Ti2VGa (P4/mmm) / DFT (r2SCAN) / energy of formation -0.32 eV/atom
Na3YSc2S6 (C2/m) / DFT (r2SCAN) / mean Bader charge (Na) 0.86 e / mean Bader charge (Y) 2.02 e / mean Bader charge (Sc) 1.90 e / mean Bader charge (S) -1.40 e
Zr3NbRu2 (P4/mmm) / DFT (r2SCAN) / plasma frequency 4.98 eV / rms Fermi velocity 5.22 ×10⁵ m/s / resistivity times mean free path 10.7 ×10⁻¹⁶ Ω m² / lowest plasma frequency 3.86 eV / highest plasma frequency 5.46 eV / resistivity times mean free path along best axis 8.74 ×10⁻¹⁶ Ω m²
ScRu2Ga (P4/mmm) / DFT (r2SCAN) / mean Bader basin volume (Sc) 9.2 Å³ / mean Bader basin volume (Ru) 18.4 Å³ / mean Bader basin volume (Ga) 12.9 Å³
Rb2Na2BaSb2 (R-3m) / hybrid DFT (HSE06) / calculated least direct gap 1.42 eV / calculated band gap with spin-orbit coupling 1.11 eV / calculated least direct gap with spin-orbit coupling 1.23 eV
NaSbI4 (C2/m) / r²SCAN+rVV10 / hole mass (along b) 1.2 m_e / hole mass (at 16° from the normal to the bc plane) 1.6 m_e / hole mass (at 16° from c) 2.3 m_e
Y2Co3Ga (P63/mmc) / DFT (r2SCAN) / colour CIELAB (L*) 79 / colour CIELAB (a*) 4 / colour CIELAB (b*) 0.00 / colour CIELAB (C*) 4
MgTi8O16 (P1) / r²SCAN+U / electron mass (at 20° from a) 4.3 m_e / electron mass (at 14° from [1−1−1]) 7.3 m_e / electron mass (at 24° from the normal to the ac plane) 9.0 m_e
NaLiCuF4 (Imma) / DFT (r2SCAN) / nearest neighbours (Cu–F) 1.88 Å / nearest neighbours (Li–F) 1.93 Å / nearest neighbours (Na–F) 2.16 Å
La2Pd3CuP4 (P-4m2) / DFT (r2SCAN) / interband ε2 (0.5 eV) 52 / interband ε2 (0.75 eV) 47 / interband ε2 (1 eV) 27 / interband ε2 (1.25 eV) 18 / interband ε2 (1.5 eV) 12 / interband ε2 (2 eV) 11
Ba2Ga (I4/mmm) / r²SCAN+rVV10 / electrons per atom (filled shells, Ba 5p) 6.0 / band centre from the Fermi level (filled shells, Ba 5p) -14.29 eV / electrons per atom (filled shells, Ga 4s) 1.8 / band centre from the Fermi level (filled shells, Ga 4s) -5.62 eV / electrons per atom (filled shells, Ga 4p) 3.0 / band centre from the Fermi level (filled shells, Ga 4p) -1.04 eV
La2ZnAs4 (I-4m2) / DFT (r2SCAN) / absorption of a small sphere in water (400 to 700 nm) 13 μm²/μm³ / absorption of a small sphere in water (700 to 1350 nm) 8.4 μm²/μm³